Computed values

Fe3RuTa2 (10-10) surface in P63/mmc, 8.2 Å film | PBEsol+DMFT | largest paramagnetic-state d-shell local moment at long times 2.146 μB | maximum instantaneous local moment of a d shell 2.542 μB | quasiparticle mass renormalization 2.636
In3Ag5 in P3m1, neutral V_Ag (site 1 of 5), 32-atom cell | r2SCAN | DOS near EF (about ±0.4 eV) 0.319 states/eV per atom
PtSc6S2 in P-62m | r2SCAN | V/N 19 Å3/atom
Ag3AuMg (110) surface in Cmcm, 7.9 Å film | r2SCAN | mean nearest-neighbour distance 2.815 angstrom | vertical distance between the film's topmost and bottommost nuclei 7.361 angstrom | min. internuclear distance 2.780 angstrom
AuNiBa2As2 in P-6m2, neutral Au_i, 24-atom cell | MVS (remark: doubtful: a label or description may not fit the structure that was computed) | DOS near EF (about ±0.4 eV) 0.323 states/eV per atom
AgPtMo6 in Pm-3, neutral V_Pt, 32-atom cell | HSE12s | DOS near EF (about ±0.4 eV) 0.713 states/eV per atom
Fe4MnB2P in Fmmm | HSE12 | largest atomic spin magnetic moment 3.132 μB
ZrScS in P4/nmm, neutral Sc_Zr, 24-atom cell, from the pure elements | HSE06 (remark: doubtful: it includes the strain energy of another functional's geometry) | formation energy -0.4 eV
Bi2ScSbTe6 in Pm | TM | calculated largest energy gap near the Fermi level 0.707 eV | calculated gap between the highest occupied and lowest unoccupied levels 0.707 eV
ZrSi3O8 in Cmmm | GW (G0W0@HSE06) | calculated largest energy gap near the Fermi level 5.631 eV | calculated gap between the highest occupied and lowest unoccupied levels 5.631 eV
CuSiO3 in Pmma, Sn substituting for Si, 12.5% Sn | PBEsol+DMFT (remark: not the ground state) | largest paramagnetic-state d-shell local moment at long times 0.863 μB | maximum instantaneous local moment of a d shell 0.940 μB
trititanium aluminide (10-11) surface in P63/mmc, 16.8 Å film | r2SCAN | mean nearest-neighbour distance 2.775 angstrom | vertical distance between the film's topmost and bottommost nuclei 16.24 angstrom | min. internuclear distance 2.697 angstrom
Mo3NbTi2 in C2, Cr_Mo (next to 6 Mo, 4 Nb and 4 Ti), 1 in 12 | r2SCAN | length of lattice vector a 4.367 angstrom | b 13.79 angstrom | cell parameter along the c axis 3.192 angstrom | mean dopant–neighbour distance over the 14 closest atoms 2.921 angstrom | per-atom volume change ΔV/V0 -1.017 %
AlGaIn2Sb4 in P-4m2, Si_Ga, 1 in 4 | r2SCAN+D4 (remark: doubtful) | substitution energy 1.4 eV
ZrW2CrMo2N6 in P312 | PBEsol | formation energy per atom -0.7 eV/atom
MgAuSb, (110) film, about 11 Å thick (on the ordered crystal's own axes), with Sn for the outermost Mg | HSE06 (remark: doubtful) | electron work function 4.3 eV